Simulation summary

When Fe2Co3Ge in P-3m1 is calculated with PBEsol, the lowest optical phonon at the zone centre (negative if imaginary) is 91.26 cm⁻¹.
When LaSc2Ga4 in Immm is calculated with PBEsol, the lowest optical phonon at the zone centre (negative if imaginary) is 76.10 cm⁻¹.
We ran PBEsol on Sn4S5 in I4/m and found that its lowest optical phonon at the zone centre (negative if imaginary) is 67.65 cm⁻¹.
When FeIr4Zn in P4/mmm is calculated with r²SCAN (remark: not the ground state; doubtful), the lowest optical phonon at the zone centre (negative if imaginary) is 48.05 cm⁻¹.
We ran MACE-MPA-0 (machine-learned potential) on Au4Cu in I4/mmm and found that its lowest optical phonon at the zone centre (negative if imaginary) is 43.71 cm⁻¹.
When perovskite RbCuF3 in I4/mcm is calculated with SevenNet-l3i5 (machine-learned potential), the lowest optical phonon at the zone centre (negative if imaginary) is 77.74 cm⁻¹.
When GaAl4As2Sb3 in Cm is calculated with MACE-MPA-0 (machine-learned potential), the lowest optical phonon at the zone centre (negative if imaginary) is 50.69 cm⁻¹.
We ran PBEsol on ZrIn2Ga in I4/mmm and found that its lowest optical phonon at the zone centre (negative if imaginary) is 88.14 cm⁻¹.
We ran PET-MAD-S 1.6 (machine-learned potential) on CaAuSb in P63mc and found that its lowest optical phonon at the zone centre (negative if imaginary) is 44.59 cm⁻¹.
We ran r²SCAN on FeIrGa in P-62m and found that its lowest optical phonon at the zone centre (negative if imaginary) is 73.81 cm⁻¹.
We ran PBEsol on Nb2VSi2 in P4/mbm and found that its lowest optical phonon at the zone centre (negative if imaginary) is 105.6 cm⁻¹.
We ran PBEsol on Sc3InGaN5 in Imm2 and found that its lowest optical phonon at the zone centre (negative if imaginary) is 12.38 cm⁻¹.